Simulation summary

* Tl2SnTe5 (space group I4/mcm): r2SCAN+rVV10 electrons per atom (filled shells, Tl 6s) 1.9, band centre from the Fermi level (filled shells, Tl 6s) -5.32 eV, electrons per atom (filled shells, Tl 6p) 1.1, electrons per atom (filled shells, Sn 5s) 1.4, band centre from the Fermi level (filled shells, Sn 5s) -8.26 eV, electrons per atom (filled shells, Sn 5p) 2.2
* TlSnVF6 (space group P1): r2SCAN+U electrons per atom (filled shells, Tl 6s) 1.9, band centre from the valence band top (filled shells, Tl 6s) -3.17 eV, electrons per atom (filled shells, Tl 6p) 0.4, band centre from the valence band top (filled shells, Tl 6p) -4.66 eV, electrons per atom (filled shells, Sn 5s) 1.7, band centre from the valence band top (filled shells, Sn 5s) -4.09 eV
* Tl3IrCl6 (space group P2_1/c): r2SCAN+rVV10 electrons per atom (filled shells, Tl 6s) 1.9, band centre from the valence band top (filled shells, Tl 6s) -3.97 eV, electrons per atom (filled shells, Tl 6p) 0.8, electrons per atom (filled shells, Ir 5d) 7.4, band centre from the valence band top (filled shells, Ir 5d) -2.30 eV, electrons per atom (filled shells, Cl 3p) 5.4
* Hf6ZrTi (space group Amm2): DFT-r2SCAN electrons per atom (filled shells, Hf 5d) 3.1, band centre from the Fermi level (filled shells, Hf 5d) -1.76 eV, electrons per atom (filled shells, Zr 4d) 3.1, band centre from the Fermi level (filled shells, Zr 4d) -1.72 eV, electrons per atom (filled shells, Ti 3d) 2.8, band centre from the Fermi level (filled shells, Ti 3d) -1.33 eV
* Mn2Fe(CN)6 (space group P-31m): DFT-r2SCAN electrons per atom (filled shells, N 2p) 3.9, band centre from the valence band top (filled shells, N 2p) -4.39 eV
* Ag4Ga (space group Fdd2): DFT-r2SCAN electrons per atom (filled shells, Ag 4d) 9.8, band centre from the Fermi level (filled shells, Ag 4d) -4.94 eV, electrons per atom (filled shells, Ga 4s) 1.5, band centre from the Fermi level (filled shells, Ga 4s) -6.31 eV, electrons per atom (filled shells, Ga 4p) 2.6, band centre from the Fermi level (filled shells, Ga 4p) -3.20 eV
* La8FeSn2 (space group C2/m): DFT-r2SCAN electrons per atom (filled shells, Sn 5s) 1.3, band centre from the Fermi level (filled shells, Sn 5s) -7.21 eV, electrons per atom (filled shells, Sn 5p) 2.8, band centre from the Fermi level (filled shells, Sn 5p) -1.99 eV
* Cs2RaAm2O7 (space group I4/mmm): DFT-r2SCAN electrons per atom (filled shells, Cs 5p) 5.9, band centre from the valence band top (filled shells, Cs 5p) -7.41 eV, electrons per atom (filled shells, Am 6d) 1.6, band centre from the valence band top (filled shells, Am 6d) -3.25 eV, electrons per atom (filled shells, Am 5f) 5.8, band centre from the valence band top (filled shells, Am 5f) -1.35 eV
* AgInGa6 (space group Pmm2): DFT-r2SCAN electrons per atom (filled shells, Ga 4s) 1.2, band centre from the Fermi level (filled shells, Ga 4s) -5.72 eV, electrons per atom (filled shells, Ga 4p) 1.9, band centre from the Fermi level (filled shells, Ga 4p) -3.95 eV
* La3Pt3Zn (space group Cmcm): DFT-r2SCAN electrons per atom (filled shells, La 5d) 2.2, band centre from the Fermi level (filled shells, La 5d) -2.59 eV, electrons per atom (filled shells, La 4f) 0.2, band centre from the Fermi level (filled shells, La 4f) -2.47 eV, electrons per atom (filled shells, Pt 5d) 9.0, band centre from the Fermi level (filled shells, Pt 5d) -3.50 eV
* paracostibite (CoSbS): DFT-r2SCAN electrons per atom (filled shells, Co 3d) 7.9, band centre from the valence band top (filled shells, Co 3d) -1.61 eV, electrons per atom (filled shells, Sb 5s) 1.7, band centre from the valence band top (filled shells, Sb 5s) -9.20 eV, electrons per atom (filled shells, Sb 5p) 3.1, band centre from the valence band top (filled shells, Sb 5p) -3.48 eV
* Cs2InV2F7 (space group I4/mmm): r2SCAN+U electrons per atom (filled shells, V 3d) 3.4, band centre from the valence band top (filled shells, V 3d) -0.72 eV, electrons per atom (filled shells, F 2p) 5.7, band centre from the valence band top (filled shells, F 2p) -5.69 eV
* RbCuGa2Br8 (space group P-3): r2SCAN+rVV10 electrons per atom (filled shells, Ga 4p) 1.6, electrons per atom (filled shells, Br 4p) 5.4, band centre from the valence band top (filled shells, Br 4p) -3.19 eV
* Ac3AsS5Cl2 (space group Cc): r2SCAN+rVV10 electrons per atom (filled shells, S 3p) 4.6, band centre from the valence band top (filled shells, S 3p) -1.64 eV, electrons per atom (filled shells, Cl 3p) 5.4, band centre from the valence band top (filled shells, Cl 3p) -2.72 eV
* TaVPd4 (space group C2/m): DFT-r2SCAN electrons per atom (filled shells, Ta 5d) 3.8, band centre from the Fermi level (filled shells, Ta 5d) -2.96 eV, electrons per atom (filled shells, V 3d) 3.8, band centre from the Fermi level (filled shells, V 3d) -1.73 eV, electrons per atom (filled shells, Pd 4d) 9.2, band centre from the Fermi level (filled shells, Pd 4d) -3.49 eV
* InSiTe3 (space group P-31m): r2SCAN+rVV10 electrons per atom (filled shells, In 5s) 1.1, band centre from the valence band top (filled shells, In 5s) -5.58 eV, electrons per atom (filled shells, In 5p) 1.8, electrons per atom (filled shells, Si 3p) 2.6, electrons per atom (filled shells, Te 5s) 1.8, band centre from the valence band top (filled shells, Te 5s) -10.71 eV
* Ba3SrRu2O9 (space group P-3m1): DFT-r2SCAN electrons per atom (filled shells, Ba 5p) 5.9, band centre from the valence band top (filled shells, Ba 5p) -11.44 eV, electrons per atom (filled shells, Ru 4d) 5.6, band centre from the valence band top (filled shells, Ru 4d) -4.19 eV, electrons per atom (filled shells, O 2p) 5.1, band centre from the valence band top (filled shells, O 2p) -2.61 eV
* La(CN2)Cl (space group P2_1/m): DFT-r2SCAN electrons per atom (filled shells, N 2p) 3.8, band centre from the valence band top (filled shells, N 2p) -2.82 eV, electrons per atom (filled shells, Cl 3p) 5.4, band centre from the valence band top (filled shells, Cl 3p) -2.45 eV
* SrCuN (space group C2/c): DFT-r2SCAN electrons per atom (filled shells, Cu 3d) 9.5, band centre from the valence band top (filled shells, Cu 3d) -2.89 eV, electrons per atom (filled shells, N 2p) 4.7, band centre from the valence band top (filled shells, N 2p) -2.69 eV
* C12H16Br2CuN4O2 (space group P-1): r2SCAN+rVV10 electrons per atom (filled shells, N 2p) 3.3, band centre from the valence band top (filled shells, N 2p) -4.79 eV, electrons per atom (filled shells, H 1s) 0.7, band centre from the valence band top (filled shells, H 1s) -5.71 eV, electrons per atom (filled shells, Cu 3d) 9.4, band centre from the valence band top (filled shells, Cu 3d) -2.31 eV
* La2CuScSe5 (space group Cmc2_1): DFT-r2SCAN electrons per atom (filled shells, La 5d) 1.8, electrons per atom (filled shells, La 4f) 0.2, band centre from the valence band top (filled shells, La 4f) -2.20 eV, electrons per atom (filled shells, Cu 3d) 9.7, band centre from the valence band top (filled shells, Cu 3d) -2.08 eV, electrons per atom (filled shells, Sc 3d) 1.7
* ZrCoNiGa (space group F-43m): DFT-r2SCAN electrons per atom (filled shells, Ga 4s) 1.2, band centre from the Fermi level (filled shells, Ga 4s) -7.50 eV, electrons per atom (filled shells, Ga 4p) 2.7, band centre from the Fermi level (filled shells, Ga 4p) -3.34 eV
* AgGa3Sn (space group P2_1/m): DFT-r2SCAN electrons per atom (filled shells, Ag 4d) 9.7, band centre from the Fermi level (filled shells, Ag 4d) -5.60 eV, electrons per atom (filled shells, Ga 4s) 1.2, band centre from the Fermi level (filled shells, Ga 4s) -6.17 eV, electrons per atom (filled shells, Ga 4p) 2.1, band centre from the Fermi level (filled shells, Ga 4p) -3.58 eV
* LaFe4B (space group P6/mmm): DFT-r2SCAN electrons per atom (filled shells, La 5d) 2.5, band centre from the Fermi level (filled shells, La 5d) -2.75 eV, electrons per atom (filled shells, La 4f) 0.2, band centre from the Fermi level (filled shells, La 4f) -1.96 eV, electrons per atom (filled shells, Fe 3d) 6.7, band centre from the Fermi level (filled shells, Fe 3d) -2.60 eV